First-principles data

SrMg3La2 (space group P4/mmm) by v2-sregTM -> density of states within about 0.2 eV of the Fermi energy 0.929 states/eV per atom
LaScNi2Sn2 (space group P-3m1), (10-10) surface, 3.8 Å film by hybrid DFT (HSE06) -> theoretical energy band gap 0.00 eV
Hf$_{2}$ZrAl (space group P4/mmm), neutral Zr monovacancy (V$_{\mathrm{Zr}}$), 32-atom cell, from the pure elements by r2SCAN+SOC (remark: doubtful: it includes the strain energy of another functional's geometry) -> formation enthalpy 2.41 eV
Zr6N (space group C2/m) by DFT-PBEsol -> density of states within about 0.4 eV of the Fermi energy 0.934 states/eV per atom